Simulation summary

[DFT-PBEsol] Al2Se2Te (space group I41md), -1.5% uniaxial strain along [100]: static dielectric constant κ = 8.8
[DFT-HSE06] AgSeF6 (space group Fm-3m), on the lattice of AgTeF6: lowest optical phonon frequency at Γ (imaginary shown as negative) = 58.44 cm-1
[PET-OMat-S (machine-learned potential)] 2H-AlCuO2 (space group P63/mmc), -1% biaxial strain in the (11-20) plane: strain energy per atom = 2.854 meV atom⁻¹, average in-plane stress (tensile positive) = -4.576 GPa
[r2SCANh] NaSrN (space group I4mm): atomic volume = 17.2 A^3/atom